According to r²SCAN+rVV10, Nd2(XeF2)5(AsF6)6 (space group C2/m) has an elastic tensor component C46 of -0.3 GPa.
At the r²SCAN+rVV10 level, CaNpCl6 (space group R-3) shows a saturation magnetic polarisation Js of 0.16 T.